Simulation summary

* bare NiAl(110), surface Ni atom (bonded to 6 Al and 4 Ni, and to Br of the adsorbate; 0.2 Å below the adsorbate-free surface's top heavy atom; one of 2 alike) beside adsorbed atomic Br, coverage 1.08 per nm²: r2SCAN+rVV10 shortest Ni–Al bond length 2.39 angstrom, Ni-Al bond length (max) 2.59 angstrom, shortest Ni–Ni bond length 2.78 angstrom, Ni-Ni bond length (max) 2.88 angstrom, Ni–Br(ads) bond length 2.55 angstrom
* amorphous In-Zn-O with In:Zn = 2:1, O atom (bonded to 4 In; 2.81 Å from the defect) at interstitial H (charge -1; as H on metal; nearest metals Zn at 1.7 Å, In at 2.0 Å, Zn at 2.7 Å, In at 2.8 Å and In at 3.2 Å): LAK on r2SCAN geometries (remark: such values missed their lab check; a learned potential made the glass; usually not the lowest form at this charge) oxygen-17 quadrupolar coupling C_Q -2.21 MHz
* adsorbed SiF2I on Si–Ti-terminated C54-TiSi2(131) (lattice constants ordered a < b < c): optB88-vdW//rev-vdW-DF2 (remark: the same calculation in rev-vdW-DF2 missed its lab check) formation energy relative to HF(g), SiH4(g), HI(g) and H2(g) -5.35 eV
* WCl5 adsorbed on β-Si3N4(0001) with 6.0 OH and 6.0 NH per nm², coverage 0.67 per nm², intact: r2SCAN+rVV10 (remark: not checked against measurements; the surface is metastable, as it has a lower form; a bond of the surface opens) E_ads (negative for stable adsorption) -1.71 eV
* gaseous CrO2F, name: fluorodioxochromium: ωB97X-D3(BJ) Hirshfeld partial charge on chromium 0.87 e, q_Hirshfeld per O atom -0.30 e, Hirshfeld partial charge on fluorine -0.27 e, unpaired spin population on chromium from Hirshfeld analysis 1.14, Hirshfeld spin population per O atom -0.07, unpaired spin population on fluorine from Hirshfeld analysis 0.01
* the reaction Al(MeCp)Cl* → Al(MeCp)* + Cl* on Al/Sc-terminated Al3Sc(111): harmonic transition-state theory on optB88-vdW//rev-vdW-DF2 (remark: the same calculation in rev-vdW-DF2 missed its lab check on barriers) log10 of the forward rate constant in s⁻¹ at 200 °C 11.5, log10 of the forward rate constant in s⁻¹ at 300 °C 11.7, log10 of the forward rate constant in s⁻¹ at 400 °C 11.9, log10 k_b (s⁻¹ per site, unit coverages) at 300 °C 10.8
* dissociation of gaseous Ir(PH3) into Ir and PH3: r2SCAN-D4//ωB97X-D3(BJ) (remark: not checked against measurements; includes a large, rough spin-orbit shift) energy required to break the bond at T = 0 K 2.28 eV
* the gas-phase dissociation ZnCl2(thf)⁻ → ZnCl2⁻ + THF, thf: tetrahydrofuran: ωB97M-V//ωB97X-D3(BJ) (remark: not checked against measurements) dissociation energy at 0 K 0.27 eV
* amorphous oxide with a metal composition of In:Ga:Zn = 10:1:1, In atom (bonded to 6 O at 2.10 to 2.26 Å), defect-free, quenched sample 2: HSE06 on r2SCAN geometries (remark: such values missed their lab check, which had only other elements; a learned potential made the glass) C_Q(¹¹⁵In) -133 MHz
* ruthenium aluminide (space group Pm-3m), Fe diffusing by the vacancy mechanism, on Ru's site, paired with a vacancy of Ru: PBEsol on r2SCAN geometries (remark: the same calculation in r2SCAN missed its lab check; an upper bound) activation energy for diffusion with a frozen-in vacancy concentration 2.30 eV
* amorphous In-Ga-Zn oxide (In:Ga:Zn = 2:2:1), In atom (bonded to 5 O; 3.19 Å from the defect) at interstitial H (charge -1; as a hydroxyl; nearest metals In at 2.5 Å, In at 2.7 Å, Ga at 2.8 Å, In at 2.8 Å and In at 2.9 Å): LAK on r2SCAN geometries (remark: such values missed their lab check, which had only other elements; a learned potential made the glass; metals trap two of the electrons, and in HSE06 such forms are almost never as stable as charge +1) C_Q(¹¹⁵In) -67 MHz
* the gas-phase dissociation CHFBrI → CHFBr + I: PBE0-D3(BJ)//ωB97X-D3(BJ) (remark: not checked against measurements) energy required to break the bond at T = 0 K 2.05 eV
* gas-phase dissociative electron attachment e⁻ + GeMe2Br2 → GeMe2Br + Br⁻: B2GP-PLYP-D3(BJ)//ωB97X-D3(BJ) (remark: not checked against measurements) 0 K thermochemical limit for the reaction 0.41 eV
* non-crystalline SiO2 with 4.1 surface OH groups per square nanometer, reaction O-H* + Ru(C6H6)(chd) → O-Ru(C6H6)(chd·H)* (Ru(C6H6)(chd) = (benzene)(1,3-cyclohexadiene)ruthenium) at a full inhibitor layer of acetic acid (bound by AcOH + OH* → C2H3O2* + H2O; 3.4 per nm²), less one molecule per cell,, 1.45 nm² cell, gas at 10 Pa: transition-state theory on rev-vdW-DF2//r2SCAN+rVV10 (remark: not checked against measurements; a spectator ligand has slipped on or left its metal; an unconfirmed saddle; one patch of a glass that a learned potential made; the product can fall back, so it assumes a further step that takes 1 s; the slab has a lower form; with estimated vibrations) log10(r_net / s⁻¹) per site at 150 °C, competing reactions neglected -21.6, log10(r_net / s⁻¹) per site at 250 °C, competing reactions neglected -20.4, log10(r_net / s⁻¹) per site at 350 °C, competing reactions neglected -19.6
* isolated V atom on unsupported graphene with a divacancy whose rim has 4 C sites occupied by N, where it lands: r2SCAN+rVV10 (remark: this method missed its lab check) out-of-plane distance from the centre plane of the sheet 0.51 angstrom
* isolated slab with 8 metal-atom layers built from bulk ferroelectric Pca21 ZrO2 in the (100) orientation, polar axis c, bare: HSE06 on r2SCAN+rVV10 geometries (remark: not checked against measurements; the k-mesh can miss a band edge) depth of the bulk conduction band minimum below the mean vacuum level of the two faces 3.04 eV